Simulation summary

1. SrCN2(01-12)/Ge(110) interface: r²SCAN+rVV10 W_sep 0.791 J/m^2, d_min (film–substrate) 2.23 angstrom, interfacial dipole energy -2.98 eV
2. monolayer GaGeTe stacked on monolayer MoSe2: r²SCAN+rVV10 with HSE06 band edges CBO (top layer − the bottom layer) 0.0428 eV
3. T2-phase NaNbO3(111) surface: r²SCAN surface energy γ 1.1 J/m^2
4. MgTa2O6(100)/tetragonal BaTiO3(100) interface: r²SCAN+rVV10 W_sep 1.49 J/m^2, d_min (film–substrate) 1.84 angstrom, interfacial dipole energy 1.20 eV
5. Rb2O(111) on Bi2In4S9(100): r²SCAN+rVV10 with HSE06 band edges VBO (film − the substrate) 1.76 eV, CBO (film − the substrate) 2.21 eV
6. Ca2NI (space group P63/mmc): r²SCAN+rVV10 interfacial adhesion work W_adh with Ag(001) at the r²SCAN+rVV10 level 0.32 J/m^2, r2SCAN+rVV10 interfacial energy with Ag(001) 1.46 J/m^2, ratio of work of adhesion to work of cohesion for the interface with Ag(001) (DFT, r2SCAN+rVV10) 0.13
7. hexagonal C(0001)/Au2O3(010) interface, lattice match 2: r²SCAN+rVV10 (remark: this method failed a lab check: work of separation) W_sep 0.506 J/m^2
8. SrCaGe(001) on triclinic HfZrO4(001) [baddeleyite (001)]: r²SCAN+rVV10 with HSE06 band edges VBO (film − the substrate) 4.56 eV, CBO (film − the substrate) 0.0501 eV
9. SrCaGe(100) on SrTe(100): r²SCAN+rVV10 with HSE06 band edges VBO (film − the substrate) 1.78 eV, CBO (film − the substrate) 0.443 eV
10. Fm-3m Ac(100) on R-3m Ba3P2O8(0001): r²SCAN+rVV10 with HSE06 band edges (remark: this method failed a lab check: a barrier's change between two metals on one substrate) Schottky barrier to the conduction band 1.77 eV, Schottky barrier to the valence band 5.29 eV
11. Ge/Si0.90625Sn0.09375 on Si0.90625Sn0.09375(001): HSE06 + spin-orbit coupling CBO (second layer − the first layer) -0.483 eV, VBO (first layer − the second layer) 0.658 eV, calculated bandgap of the first layer 0.677 eV
12. Pnma Fe3C(110) on P-3m1 CaMg2As2(10-11): r²SCAN+rVV10 with HSE06 band edges (remark: this method failed a lab check: a barrier's change between two metals on one substrate) Schottky barrier to the conduction band 0.794 eV, Schottky barrier to the valence band 1.05 eV